First-principles data

r2SCAN run on orthorhombic Sc5AlN6 (space group Pmmm, orthorhombic), neutral vacancy on the Sc sublattice (V_Sc) (site 1 of 3), supercell size: 48 atoms (remark: doubtful: the moment doesn't fit the electron count, so bands are partly filled on this k-mesh) finished: total magnetization of the cell = 1.283 μB, largest local spin magnetic moment μ_spin = 0.195 μB
r2SCAN+rVV10 run on gamma-Ni2SiO4, Sc at the Ni position (Sc_Ni), 1-in-16 replacement finished: total magnetization of the cell = 29 μB, largest local spin magnetic moment μ_spin = 1.672 μB